* scheelite-type BaMoO4: derived from the study of a defect (r2SCAN, against HSE06's band edges), and from the study of self-trapping (r2SCAN, with the carrier's self-interaction removed) energy to replace an electron hole with H⁺ -1.42 eV
* Ga2Ge2O7 [P-1]: derived from the study of a defect (r2SCAN, against HSE06's band edges), and from the study of self-trapping (r2SCAN, with the carrier's self-interaction removed) energy to replace an electron hole with H⁺ -1.28 eV
* RaSi3O7 [P2_1]: derived from the study of a defect (r2SCAN, against HSE06's band edges), and from the study of self-trapping (r2SCAN, with the carrier's self-interaction removed) energy to replace an electron hole with H⁺ -1.47 eV
* barium thulium oxide BaTm2O4 [P-6], hydrogen at an interstitial site (H_i): derived from the study of a defect (r2SCAN, against HSE06's band edges), and from the study of self-trapping (r2SCAN, with the carrier's self-interaction removed) energy to replace an electron hole with H⁺ -1.00 eV
* lithium vanadium oxide Li3VO4 [Pmn2_1]: derived from the study of a defect (r2SCAN, against HSE06's band edges), and from the study of self-trapping (r2SCAN, with the carrier's self-interaction removed) energy to replace an electron hole with H⁺ -1.40 eV
* benitoite (BaTiSi3O9): derived from the study of a defect (r2SCAN, against HSE06's band edges), and from the study of self-trapping (r2SCAN, with the carrier's self-interaction removed) energy to replace an electron hole with H⁺ -1.22 eV
* LN-type ZnTiO3: derived from the study of a defect (r2SCAN, against HSE06's band edges), and from the study of self-trapping (r2SCAN, with the carrier's self-interaction removed) energy to replace an electron hole with H⁺ -1.54 eV
* alpha-Cs2MoO4 [Pnma]: derived from the study of a defect (r2SCAN, against HSE06's band edges), and from the study of self-trapping (r2SCAN, with the carrier's self-interaction removed) energy to replace an electron hole with H⁺ -1.58 eV